compound, space group, method, result
TaNbC2, Pmmn, rSCAN, N(E) within ~0.2 eV of EF 0.314 states/eV per atom
zincblende MgSe, -, DFT-PBEsol, V/N 26 Å3/atom
Ba2Sr4Se3Te3, C2/m, PET-OMat-S (machine-learned potential), B0 34 GPa
Cd6STe5, "P-3m1, trigonal", MACE-MPA-0 (machine-learned potential), V/N 28 Å3/atom